When a neutral As vacancy (site 1 of 3) in GaAl5P3As3 (Pmm2) (24-atom cell) is calculated with PBEsol, the average outward breathing displacement of the defect's nearest neighbours is -0.183 Å and the displacement d_max of the most displaced host atom is 0.772 Å.
When a neutral S-on-Te antisite (site 3 of 4) in Hg3Zn5S4Te4 (Pm) (32-atom cell) is calculated with r²SCAN, the average outward breathing displacement of the defect's nearest neighbours is -0.196 Å and the displacement d_max of the most displaced host atom is 0.263 Å.
When a neutral Te vacancy (site 3 of 4) in Cd3Zn2SeTe4 (R3m) (40-atom cell) is calculated with r²SCAN, the average outward breathing displacement of the defect's nearest neighbours is -0.054 Å and the displacement d_max of the most displaced host atom is 0.949 Å.
When a neutral missing Br atom (site 1 of 3) in AgPbBr₃ (silver lead bromide) (Pm, #6) (cell size N_atoms = 35) is calculated with r²SCAN, the average outward breathing displacement of the defect's nearest neighbours is 0.886 Å and the displacement d_max of the most displaced host atom is 0.887 Å.
When a neutral missing Ni atom in CoNiGe₄ (cobalt nickel germanide) (Fmmm, #69) (cell size N_atoms = 24) is calculated with r²SCAN, the average outward breathing displacement of the defect's nearest neighbours is -0.024 Å and the displacement d_max of the most displaced host atom is 0.077 Å.
We ran r²SCAN on a neutral missing In atom (site 2 of 4) in AlIn₂PSb₂ (P3m1, #156) (cell size N_atoms = 48) and found that its average outward breathing displacement of the defect's nearest neighbours is -0.667 Å and its displacement d_max of the most displaced host atom is 2.434 Å.
We ran r²SCAN on a neutral missing Bi atom (site 1 of 2) in Bi₂Se₃ (bismuth selenide) (P2₁/m, #11) (cell size N_atoms = 40) and found that its average outward breathing displacement of the defect's nearest neighbours is -0.427 Å and its displacement d_max of the most displaced host atom is 2.436 Å.
When a neutral missing Te atom (next to 1 In, 2 La and 3 Sr) in Sr₂LaInTe₄ (strontium lanthanum indium telluride) (P2/m, #10) (cell size N_atoms = 32) is calculated with r²SCAN, the average outward breathing displacement of the defect's nearest neighbours is -0.049 Å and the displacement d_max of the most displaced host atom is 0.700 Å.
When a neutral missing S atom (site 1 of 3) in Pb₄S₃Se (P2/m, #10) (cell size N_atoms = 32) is calculated with r²SCAN+rVV10, the average outward breathing displacement of the defect's nearest neighbours is -0.091 Å and the displacement d_max of the most displaced host atom is 0.243 Å.
When a neutral Te vacancy (next to 3 Mg and 1 Zn) in MgZn2Se2Te (P3m1) (48-atom cell) is calculated with HSE06, the average outward breathing displacement of the defect's nearest neighbours is -0.231 Å and the displacement d_max of the most displaced host atom is 0.498 Å.
We ran r²SCAN on a neutral missing Al atom (site 2 of 2) in intermetallic BaPtAl₂ (R3m, #160) (cell size N_atoms = 32) and found that its average outward breathing displacement of the defect's nearest neighbours is -0.031 Å and its displacement d_max of the most displaced host atom is 0.259 Å.
We ran r²SCAN on a neutral missing Zn atom (site 1 of 3) in Zn₃Cd₂SSe₄ (R3m, #160) (cell size N_atoms = 30) and found that its average outward breathing displacement of the defect's nearest neighbours is -0.074 Å and its displacement d_max of the most displaced host atom is 0.273 Å.
We ran r²SCAN on a neutral Ni vacancy (8-fold site) in Ni6AuCu2Sn3 (I4/mmm) (24-atom cell) and found that its average outward breathing displacement of the defect's nearest neighbours is -0.086 Å and its displacement d_max of the most displaced host atom is 0.127 Å.
We ran r²SCAN on a neutral missing Au atom in intermetallic PdNiAuIn (Pmmm, #47) (cell size N_atoms = 32) and found that its average outward breathing displacement of the defect's nearest neighbours is -0.049 Å and its displacement d_max of the most displaced host atom is 0.155 Å.
We ran r²SCAN on neutral antisite Sc on the Hf sublattice in intermetallic Sc₃HfCo₄ (Pmmm, #47) (cell size N_atoms = 32) and found that its average outward breathing displacement of the defect's nearest neighbours is 0.032 Å and its displacement d_max of the most displaced host atom is 0.033 Å.
We ran PBEsol on neutral antisite Fe on the B sublattice (site 1 of 2) in Fe₂B₂O₅ (P1̄, #2) (cell size N_atoms = 36) and found that its average outward breathing displacement of the defect's nearest neighbours is 0.329 Å and its displacement d_max of the most displaced host atom is 0.930 Å.
When a neutral In-on-P antisite in InGaPSb (I212121) (32-atom cell) is calculated with r²SCAN, the average outward breathing displacement of the defect's nearest neighbours is 0.191 Å and the displacement d_max of the most displaced host atom is 0.240 Å.
When a neutral Y-on-Li antisite in Cs2LiYI6 (Fm-3m) (40-atom cell) is calculated with r²SCAN, the average outward breathing displacement of the defect's nearest neighbours is 0.022 Å and the displacement d_max of the most displaced host atom is 0.090 Å.
When a neutral missing Ge atom (site 1 of 4) in SnGeSe₂ (Cm, #8) (cell size N_atoms = 48) is calculated with r²SCAN, the average outward breathing displacement of the defect's nearest neighbours is 0.216 Å and the displacement d_max of the most displaced host atom is 0.486 Å.
We ran r²SCAN on a neutral missing Al atom (site 3 of 5) in Ga₃Al₅As₈ (gallium aluminum arsenide) (Pm, #6) (cell size N_atoms = 32) and found that its average outward breathing displacement of the defect's nearest neighbours is -0.047 Å and its displacement d_max of the most displaced host atom is 0.077 Å.
We ran PBEsol on a neutral missing In atom (site 4 of 5) in In₅Al₃As₈ (indium aluminum arsenide) (Cm, #8) (cell size N_atoms = 32) and found that its average outward breathing displacement of the defect's nearest neighbours is -0.281 Å and its displacement d_max of the most displaced host atom is 0.545 Å.
We ran r²SCAN on a neutral missing Ta atom in intermetallic TaZn₂Ga₄ (I4/mmm, #139) (cell size N_atoms = 28) and found that its average outward breathing displacement of the defect's nearest neighbours is -0.115 Å and its displacement d_max of the most displaced host atom is 0.132 Å.
When a neutral missing Al atom (site 1 of 3) in intermetallic Sr₂Pt₃NiAl₄ (P4̄m2, #115) (cell size N_atoms = 30) is calculated with r²SCAN, the average outward breathing displacement of the defect's nearest neighbours is 0.080 Å and the displacement d_max of the most displaced host atom is 0.094 Å.
When a neutral missing O atom (site 8 of 12) in CdGa₅Al₅O₁₆ (cadmium gallium aluminum oxide) (Cm, #8) (cell size N_atoms = 27) is calculated with r²SCAN, the average outward breathing displacement of the defect's nearest neighbours is -0.157 Å and the displacement d_max of the most displaced host atom is 0.966 Å.
We ran r²SCAN on a neutral missing Si atom in NbTiSi₂As₂ (P4mm, #99) (cell size N_atoms = 24) and found that its average outward breathing displacement of the defect's nearest neighbours is -0.009 Å and its displacement d_max of the most displaced host atom is 0.088 Å.
We ran r²SCAN on a neutral Cd vacancy (site 1 of 6) in Cd6HgTe7 (P1) (28-atom cell) and found that its average outward breathing displacement of the defect's nearest neighbours is -0.235 Å and its displacement d_max of the most displaced host atom is 0.266 Å.
We ran r²SCAN on a neutral missing Cd atom (next to 2 S and 2 Se) in Cd₄SSe₃ (Amm2, #38) (cell size N_atoms = 32) and found that its average outward breathing displacement of the defect's nearest neighbours is -0.077 Å and its displacement d_max of the most displaced host atom is 0.149 Å.
We ran r²SCAN on a neutral Sn vacancy in Cd3SnSe4 (P4/mmm) (32-atom cell) and found that its average outward breathing displacement of the defect's nearest neighbours is 0.053 Å and its displacement d_max of the most displaced host atom is 0.145 Å.
We ran r²SCAN on a neutral Rh vacancy in Nb4Rh (R-3m) (35-atom cell) and found that its average outward breathing displacement of the defect's nearest neighbours is -0.072 Å and its displacement d_max of the most displaced host atom is 0.086 Å.
We ran r²SCAN on a neutral Ru-on-Al antisite (10-fold site) in RuPtAl4 (R-3m) (24-atom cell) and found that its average outward breathing displacement of the defect's nearest neighbours is -0.009 Å and its displacement d_max of the most displaced host atom is 0.184 Å.
We ran r²SCAN on neutral antisite In on the Ir sublattice in intermetallic Ba₃Ir₄In₄ (I4̄2m, #121) (cell size N_atoms = 33) and found that its average outward breathing displacement of the defect's nearest neighbours is 0.107 Å and its displacement d_max of the most displaced host atom is 0.197 Å.
When neutral antisite Ni on the Zr sublattice in ZrNi₅As (zirconium nickel arsenide) (P4/mmm, #123) (cell size N_atoms = 28) is calculated with r²SCAN, the average outward breathing displacement of the defect's nearest neighbours is -0.085 Å and the displacement d_max of the most displaced host atom is 0.095 Å.